Calculated properties

## V_O near the a-SiO₂/a-InGaZnO₄ interface, model 2, 2.1 Å into the amorphous InGaZnO4 from interface 2, total charge +2, reaction: H in the O vacancy + H on a nearby anion → the vacancy + H2
HSE06 results
remark: one path at one site in one model; an end point may not be fully relaxed; not checked against measurements
ETS − EIS: 1.10 eV
ETS − EFS: 0.07 eV
ΔE = E_final − E_initial: 1.03 eV

## C dangling bond (three Si back bonds) near the interface of SiO₂ with the polar faces of 4H-SiC, 0.8 Å into the 4H-SiC from interface 2, the C face, (000-1), of 4H-SiC against SiO2, total charge 0, reaction: C-H → bare C + H in a nearby bond
r²SCAN results
remark: one path at one site in one model; the same calculation in HSE06 missed its lab check
ETS − EIS: 3.51 eV
ETS − EFS: 0.29 eV
ΔE = E_final − E_initial: 3.22 eV

## Si dangling bond (backed by two Si and one O) near the interface of SiO2 on Si(001) (model 3), 0.7 Å into the Si from interface 2, total charge 0, reaction: Si• + H2O → Si-OH + H
HSE06 results
remark: one path at one site in one model; the released atom ends up bonded, not free; an end point may not be fully relaxed; more than one step, with one saddle converged; not checked against measurements
ETS − EIS: 0.04 eV